trigonal Dy2Ge6O2Se7 in P-3m1, trigonal / rev-vdW-DF2 / V/N: 21 Å³/atom
hexagonal Sc2BeB3 (scandium beryllium boride) in P6/mmm, hexagonal / r2SCAN / bulk modulus B_0: 158 GPa
Ag2ZnSiTe4 in I-42m, temperature: 600, bands: hse06, carriers: holes, doping: 19 / AMSET without the carriers' screening of phonons (r2SCAN's bands fitted to HSE06's, with spin-orbit coupling) / AMSET hole drift mobility at T = 600 K: 55 cm² V⁻¹ s⁻¹ / hole drift mobility along the second-best axis at T = 600 K from AMSET: 59 cm² V⁻¹ s⁻¹ / POP share of the total hole scattering rate at 600 K (pure crystal): 94 % / intrinsic hole–polar-phonon scattering rate at 600 K: 56.9 per ps / μ_p from AMSET at 600 K and 10¹⁹ holes/cm³: 40 cm² V⁻¹ s⁻¹ / σ (p = 10¹⁹ cm⁻³, 600 K, AMSET): 64 S/cm
orthorhombic intermetallic YSc2Al9 in Cmmm, orthorhombic / r2SCAN / density ρ: 3.29 g/cm3 / formation energy with respect to competing phases: 18 meV atom⁻¹ / E_coh: 4.17 eV atom⁻¹ / total density of states (TDOS) at E_F: 0.29 per eV per atom
Lu2SnS5 in Imm2, temperature: 300 / r2SCAN / largest principal value of the r2SCAN BTE lattice thermal conductivity tensor at 300 K: 7.94 W/m-K / isotope-pure κ_ph at T = 300 K, averaged over directions (BTE, r2SCAN): 4.86 W/m-K / four-phonon scattering fraction for heat-carrying modes at 300 K from the Boltzmann transport equation with r2SCAN: 14.6 % / phonon MFP at 50% of cumulative κ_L at 300 K from the Boltzmann transport equation with r2SCAN: 40.3 nm / r2SCAN phonon thermal conductivity in the a direction at 300 K from Boltzmann transport theory: 7.94 W/m-K / lattice contribution to the thermal conductivity along b at 300 K (Boltzmann transport, r2SCAN meta-GGA): 2.31 W/m-K
monoclinic PtTe4 (platinum telluride) in C2/m, monoclinic / r2SCAN+rVV10 / net magnetization: 0.0 μB/atom
Bi2Po3 in R-3m / r2SCAN+rVV10 / net magnetization: 0.0 μB/atom
RbTlSe in R3m / r2SCAN+rVV10 / modulus of elasticity in shear: 8 GPa / Young's modulus E: 21 GPa
hexagonal intermetallic ThAu2Sn (10-12) surface in P63/mmc, hexagonal / r2SCAN / work function Φ: 4.0 eV
tetragonal ZnGa2GeN4 in P-42m, tetragonal / r2SCAN / net magnetization: 0.0 μB/atom
cubic CoNi3Si8 (cobalt nickel silicide) in Pm-3m, cubic, (100) face, NM calculation / r2SCAN / γ_surf: 1.9 J m-2
tetragonal HgCd2BeTe4 (mercury cadmium beryllium telluride) in I-42m, tetragonal / full matrix elements in PBEsol, on HSE06's bands / hole mobility calculated with full matrix elements: 110 cm² V⁻¹ s⁻¹
rhombohedral Ba2Pb2ZrO6 (barium lead zirconium oxide) in R-3, rhombohedral / r2SCAN with independent particles and HSE06's gap, where absorption reaches 1 per μm (remark: by direct transitions alone, 0.47 eV above the indirect gap) / photon energy at which the absorption coefficient reaches 1 μm⁻¹: 3.56 eV
La3Bi3O11 in Pn-3 / Meep, on r2SCAN / WGP extinction ratio at 248 nm: 11.2 dB / wire-grid polarizer transmittance at 248 nm: 67 %
rhombohedral Ni3MnO6 (nickel manganese oxide) in R3, rhombohedral / r2SCANh / ΔE_f: -1.5 eV atom⁻¹
Zr7N6Cl2 in P-3m1, spin-orbit: if heavy / r2SCAN / ρ(300 K) for 8 nm × 8 nm wire (r2SCAN, SOC-corrected where applicable): 63.2 μΩ cm